r²SCAN+rVV10 run on La-Bi compound La5Bi3 (P6_3/mcm, No. 193) finished: nearest-neighbour La–Bi distance = 3.28 Å, d_NN(La–La) = 3.35 Å
r2SCAN meta-GGA run on LaHf2Fe9 (R-3m) finished: d_NN(Fe–Fe) = 2.44 Å, nearest-neighbour Hf–Fe distance = 2.88 Å, nearest-neighbour La–Fe distance = 2.91 Å
r2SCAN meta-GGA run on Y8P3Se4S (R-3m) finished: nearest-neighbour Y–P distance = 2.76 Å, nearest-neighbour Y–S distance = 2.79 Å, nearest-neighbour Y–Se distance = 2.92 Å
r2SCAN meta-GGA run on Zr-Au-Zn compound ZrAuZn2 (F-43m, No. 216) finished: nearest-neighbour Au–Zn distance = 2.80 Å, nearest-neighbour Zr–Zn distance = 2.80 Å
r²SCAN+rVV10 run on Ba4PI2Br (P2/m, No. 10) finished: nearest-neighbour Ba–P distance = 3.13 Å, nearest-neighbour Ba–Br distance = 3.31 Å, nearest-neighbour Ba–I distance = 3.47 Å
r²SCAN+rVV10 run on C4H10TeS2Br4 (P1) finished: nearest-neighbour C–H distance = 1.09 Å, nearest-neighbour C–S distance = 1.80 Å, nearest-neighbour Te–Br distance = 2.64 Å
r²SCAN+U run on MgCoSn2V3(PO4)6 (P1) finished: nearest-neighbour P–O distance = 1.50 Å, nearest-neighbour V–O distance = 1.84 Å, nearest-neighbour Co–O distance = 2.00 Å, nearest-neighbour Mg–O distance = 2.02 Å, nearest-neighbour Sn–O distance = 2.13 Å
r2SCAN meta-GGA run on Ni8PdPt6 (C2/m) finished: nearest-neighbour Ni–Pt distance = 2.52 Å, nearest-neighbour Ni–Pd distance = 2.64 Å
r²SCAN+rVV10 run on manganese iridium telluride Mn2IrTe6 (P-31m, No. 162) finished: nearest-neighbour Ir–Te distance = 2.67 Å, nearest-neighbour Mn–Te distance = 2.71 Å
r2SCAN meta-GGA run on tungsten iron silicide WFeSi (F-43m, No. 216) finished: nearest-neighbour Fe–Si distance = 2.39 Å, nearest-neighbour W–Fe distance = 2.39 Å
r2SCAN meta-GGA run on LaAsS (I4/mmm, No. 139) finished: d_NN(As–As) = 2.82 Å, nearest-neighbour La–S distance = 2.92 Å
r²SCAN+rVV10 run on Na2Bi2US6 (C2/m) finished: nearest-neighbour U–S distance = 2.68 Å, nearest-neighbour Bi–S distance = 2.77 Å, nearest-neighbour Na–S distance = 2.90 Å
r2SCAN meta-GGA run on Ca2Ga5Al3 (P-4m2) finished: nearest-neighbour Ga–Al distance = 2.48 Å, d_NN(Ga–Ga) = 2.60 Å, d_NN(Al–Al) = 2.63 Å, nearest-neighbour Ca–Ga distance = 3.30 Å
r2SCAN meta-GGA run on Nd2NCl3 (Pbcn, No. 60) finished: nearest-neighbour Nd–N distance = 2.34 Å, nearest-neighbour Nd–Cl distance = 2.84 Å
r²SCAN+U run on calcium vanadium oxide Ca3V5O12 (C2/c, No. 15) finished: nearest-neighbour V–O distance = 1.78 Å, nearest-neighbour Ca–O distance = 2.37 Å
r²SCAN+rVV10 run on potassium palladium platinum selenide K2Pd3PtSe6 (R-3m, No. 166) finished: nearest-neighbour Pd–Se distance = 2.46 Å, nearest-neighbour Pt–Se distance = 2.51 Å, nearest-neighbour K–Pd distance = 3.32 Å
r2SCAN meta-GGA run on Ta-Cu-Zn compound TaCu2Zn (P4/mmm, No. 123) finished: nearest-neighbour Cu–Zn distance = 2.53 Å, nearest-neighbour Ta–Cu distance = 2.74 Å
r2SCAN meta-GGA run on Ba-Cu-Al compound BaCu2Al5 (Immm, No. 71) finished: nearest-neighbour Cu–Al distance = 2.36 Å, nearest-neighbour Ba–Cu distance = 3.36 Å
r²SCAN+U run on calcium copper tungsten oxide CaCuW2O8 (P-1, No. 2) finished: nearest-neighbour W–O distance = 1.75 Å, nearest-neighbour Cu–O distance = 1.89 Å, nearest-neighbour Ca–O distance = 2.28 Å
r2SCAN meta-GGA run on Sr-Mg-Zn compound SrMg3Zn (P2_1/m, No. 11) finished: nearest-neighbour Mg–Zn distance = 2.78 Å, nearest-neighbour Sr–Zn distance = 3.24 Å
r2SCAN meta-GGA run on Mg-Ti-Rh compound MgTiRh2 (Fm-3m, No. 225) finished: nearest-neighbour Mg–Rh distance = 2.66 Å, nearest-neighbour Ti–Rh distance = 2.66 Å
r2SCAN meta-GGA run on CsGaSiO4 (P6_3, No. 173) finished: nearest-neighbour Si–O distance = 1.62 Å, nearest-neighbour Ga–O distance = 1.82 Å, nearest-neighbour Cs–O distance = 3.15 Å
r2SCAN meta-GGA run on calcium magnesium tungsten oxide CaMg2WO6 (R3, No. 146) finished: nearest-neighbour W–O distance = 1.89 Å, nearest-neighbour Mg–O distance = 1.98 Å, nearest-neighbour Ca–O distance = 2.23 Å
r2SCAN meta-GGA run on Ti-Ta-Mn compound Ti2TaMn3 (P4/mmm, No. 123) finished: nearest-neighbour Ti–Mn distance = 2.57 Å, nearest-neighbour Ta–Mn distance = 2.63 Å